DFT results

Compound & Space group & Case & Method & Remark & Result & measured \\
\hline
MoN2Zr & P63/mmc, No. 194 & ISPIN = 1 & r2SCAN & - & heat of formation -1.03 eV atom⁻¹ & - \\
Al5Co6Mn(112) & Cmmm, No. 65 & - & r2SCAN & - & E_surf 2.61 J/m² & - \\
AuHgPd2 & Fm-3m, No. 225 & - & r2SCAN & - & V/N 16.9 Å³/atom & - \\
AlC3Ti4 & P63/mmc, No. 194 & - & r2SCAN & - & G-modulus 150 GPa; elastic modulus 353 GPa & - \\
BCuHg2Se4(100) & I-4, No. 82 & - & r2SCAN & - & E_surf 0.28 J/m² & - \\
CoGe4Y2(115) & Amm2, No. 38 & ISPIN = 1 & r2SCAN & - & E_surf 1.22 J/m² & - \\
PbGa2Te4 & Cccm & (001) surface & r2SCAN+rVV10 & - & E_surf 0.33 J/m² & - \\
O3PbSr & Imma, No. 74 & - & r2SCAN+rVV10 & - & density ρ 7.76 g cm⁻³; energy relative to competing phases 20 meV atom⁻¹; cohesive energy 4.70 eV atom⁻¹ & O3PbSr (perovskite, Pnma): density = 7.828 g/cm³ (from unit-cell volume) \\
HfSe5 & Cmcm, No. 63 & - & HSE06 & - & V/N 28.8 Å³/atom & - \\
SiTa3 & P42/n, No. 86 & - & r2SCAN+rVV10 & - & incompressibility 225 GPa & - \\
Ni13Ga9 & C2/m & (110) surface, no spin & r2SCAN & - & E_surf 1.96 J/m² & - \\
chalcopyrite CdGeP2 & I-42d, No. 122 & - & an optimally tuned hybrid (PBE-based, with a spin-orbit correction) & - & offset of the lowest direct gap above the band gap, calculated with the optimally tuned hybrid 0.00 eV & - \\
yttrium gallium garnet (Ga5O12Y3) & - & Be(i) defect & the study of a defect (r2SCAN, against HSE06's band edges, with one trapped carrier's self-interaction removed) & - & ΔE_f of the defect at midgap under optimal growth conditions for its formation 0.69 eV; midgap interstitial formation energy E_form relative to the elemental phase -1.62 eV & - \\
AlW2(105) & I4/mmm, No. 139 & - & r2SCAN & - & E_surf 2.69 J/m² & - \\
Nb2Pd3Se8(110) & Pbam, No. 55 & - & the study of adsorption in HSE06 (starting from r2SCAN+rVV10's structures) & - & HSE06 adsorption energy of CO -0.57 eV & - \\
Al7N8Y & Cm, No. 8 & Ca(Al) defect & the study of a defect in HSE06 (with r2SCAN's lattice and size correction) & - & defect acceptor charge transition level (CTL) relative to E_V from the HSE06 hybrid functional 0.74 eV; deepest defect transition level measured from the nearer of the VBM and CBM (HSE06) 0.74 eV & - \\
Ca3O12PbTi4 & Pm, No. 6 & face: (1 0 -1) & r2SCAN, with faces that a learned potential relaxed and DFT didn't & - & nanoparticle formation energy ΔE_f at a size of 5 nm, using slab models relaxed only with a machine-learned interatomic potential -3.081 eV atom⁻¹ & - \\
AlGa6La2 & P-3m1, No. 164 & P(i) defect & r2SCAN & - & ΔV on adding one P atom 29.0 Å3; change in total magnetic moment of the cell on adding one P atom 0.00 μB & - \\
N7Zr8 & C2/m, No. 12 & - & the RPA on formation and cohesion (on r2SCAN's orbitals) & from hcp Zr & RPA formation energy -1.75 eV atom⁻¹ & - \\
Ce7Rh3 & P63mc, No. 186 & - & r2SCAN & - & heat of formation -0.49 eV atom⁻¹ & - \\
Ca2O8Sn3 & C2/m, No. 12 & - & an optimally tuned hybrid with spin-orbit coupling & - & calculated E_gap 5.32 eV & - \\
MoRhSi & Pnma, No. 62 & - & r2SCAN & the magnetic order is undecided & net magnetic moment μ 0.00 μB/atom & - \\
Cu2LiPSe4 & I-42m, No. 121 & - & r2SCAN+rVV10 & - & density ρ 4.78 g cm⁻³; energy relative to competing phases 15 meV atom⁻¹; cohesive energy 3.46 eV atom⁻¹ & - \\
Cu2S3Si(010) & Cmc21, No. 36 & - & r2SCAN+rVV10 & - & E_surf 0.56 J/m² & - \\
Cu2ZnSnTeSe3 & Cm & (001) surface & r2SCAN & - & E_surf 0.32 J/m² & - \\
CaMgSi(210) & Pnma, No. 62 & - & r2SCAN & - & E_surf 0.94 J/m² & - \\
C2GdKO6 & Pmc21, No. 26 & - & HSE06 & - & calculated minimum direct band gap 5.61 eV; calculated band gap in the presence of spin-orbit coupling 5.39 eV & - \\
Ca2O3Zn & Cmc21, No. 36 & - & HSE06 & - & net magnetic moment μ 0.00 μB/atom & - \\
Sr15AgCu8O24 & C2 & - & r2SCAN+U & - & calculated E_gap 0.71 eV & - \\
HfO2 & Pbcn, No. 60 & - & HSE06 & - & heat of formation -3.62 eV atom⁻¹ & HfO2 (phase not stated): formation enthalpy = -1145.5 kJ/mol \\
MgNb2O6 & Pbcn & (311) surface & r2SCAN & - & E_surf 1.09 J/m² & - \\
O2SrZn & Pnma, No. 62 & N(i) defect & r2SCAN & - & binding energy E_b of one inserted N atom -3.36 eV; ΔV on adding one N atom 10.8 Å3; change in total magnetic moment of the cell on adding one N atom 1 μB & - \\